First-principles data

With DFT-PBE, we obtain for the tetragonal tungsten disilicide (100) surface (I4/mmm) (6.5 Å thick film) a mean distance to the nearest neighbour of 2.554 Å, a distance between the film's outermost nuclei of 4.793 Å and a shortest distance between two atoms of 2.543 Å.

With DFT-PBE, we obtain for BiSb3SeTe5 (Cm) an energy of formation of -0.17 eV/atom.